formula; theory; remark; bond cleavage energy at 0 K [eV]
unimolecular decomposition of PFBr(g) to PF(g) and Br(g); r2SCAN-D4//ωB97X-D3(BJ); not checked against measurements; 2.97
gas-phase dissociation Mo(allyl)(CO)2 → Mo(CO)2 + allyl; ωB97M-V//ωB97X-D3(BJ); "not checked against measurements; a ground state's spin is unsure"; 2.99
the gas-phase dissociation AlH2(iBu) → AlH2 + iBu; PBE0-D3(BJ)//ωB97X-D3(BJ); not checked against measurements; 3.15
gas-phase dissociation ZrF2(NMe2)2 → ZrF2(NMe2) + NMe2; B2GP-PLYP-D3(BJ)//ωB97X-D3(BJ); not checked against measurements; 3.84
GeH(OH)3 → GeH(OH)2 + OH (gas phase); PBE0-D3(BJ)//ωB97X-D3(BJ); not checked against measurements; 4.33
the gas-phase dissociation SiHFBr → SiHF + Br; r2SCAN-D4//ωB97X-D3(BJ); not checked against measurements; 3.07
the gas-phase dissociation SiF(OMe)2 → Si(OMe)2 + F; B2GP-PLYP-D3(BJ)//ωB97X-D3(BJ); not checked against measurements; 4.53
gas-phase dissociation HfCp2(OH)2 → HfCp(OH)2 + Cp; r2SCAN-D4//ωB97X-D3(BJ); not checked against measurements; 3.51